{"compound": "MgHg2CdTe4", "space_group": "I-42m", "system": "Pm on Hg's site", "method": "HSE06 hybrid DFT", "remark": "4f levels left out", "(+1/0) donor level above the valence band [eV]": 1.11, "(+1/0) donor level below the conduction band [eV]": 0.00}
{"compound": "trigonal Cu₂BaGeS₄", "space_group": "P3₁21, trigonal", "system": "La incorporated on the Ba sublattice", "method": "r²SCAN with HSE06 band edges", "(+1/-1) transition level above the valence band [eV]": 2.00, "(+1/-1) transition level below the conduction band [eV]": 0.39}